DFT results

Calculations on C19H16ClNO (P-1, #2) with r²SCAN+rVV10 yield a N quadrupolar coupling constant CQ (absolute value) of 4.38 MHz, a highest N NQR frequency of 3.40 MHz, a Vzz(Cl) of 34.6 ×10²¹ V/m², an electric field gradient asymmetry η at the chlorine nucleus of 0.10, a Cl quadrupolar coupling constant CQ (absolute value) of 68.3 MHz and a highest Cl NQR frequency of 34.2 MHz.
With r²SCAN shifted to the HSE06 gap, we obtain for As1 Au1 F6 (Ia-3, #206) a refractive index n (λ → ∞) of 1.61, an electronic part of the relative permittivity (εel) of 2.60, a refractive index at a wavelength of 589 nm of 1.64, an optical absorption edge at 1 μm⁻¹ (direct transitions only) of 3.02 eV, a calculated onset–gap separation (E_onset − E_gap) of 0.47 eV and an optical absorption edge at 10 μm⁻¹ (direct transitions only) of 5.87 eV.
With r²SCAN+rVV10, we obtain for Se2 Sn1 Te1 Y4 (P2/m, #10) an Y 4d projected DOS at the Fermi level (states/eV per Y atom) of 0.54, a Sn 5s projected DOS at the Fermi level (states/eV per Sn atom) of 0.004, a Sn 5p projected DOS at the Fermi level (states/eV per Sn atom) of 0.15, a Te 5s projected DOS at the Fermi level (states/eV per Te atom) of 0.004, a Te 5p projected DOS at the Fermi level (states/eV per Te atom) of 0.077 and a Se 4p projected DOS at the Fermi level (states/eV per Se atom) of 0.056.
Calculations on Co1 Ga3 Zr4 (Pmm2, #25) with r²SCAN yield a net magnetization of 0.00 μ_B/atom.
With r²SCAN, we obtain for Al1 Ir1 Ti1 (P-62m, #189) a 400–700 nm absorption cross section per volume of a sphere in water in the small-particle limit of 11 μm²/μm³ and a 700–1350 nm absorption cross section per volume of a sphere in water in the small-particle limit of 2.4 μm²/μm³.
Calculations on C2 Fe1 Sc2 (Pnma, #62) with r²SCAN yield a mean atomic volume of 12.9 Å3/atom.
Calculations on Cr(N2H5)2(SO4)2 (P-1) with r²SCAN+rVV10 yield an elastic constant C44 of 11.4 GPa, an elastic constant C55 of 16.4 GPa, an elastic constant C66 of 36.9 GPa, an elastic constant C14 of -2.2 GPa, an elastic constant C15 of -1.4 GPa and an elastic constant C16 of -10.3 GPa.
Calculations on In3 O6 Sn1 (R-3, #148) with r²SCAN yield a reflectance at 450 nm of 5 %, a reflectance at 550 nm of 1 %, a reflectance at 633 nm of 3 % and a reflectance at 650 nm of 6 %.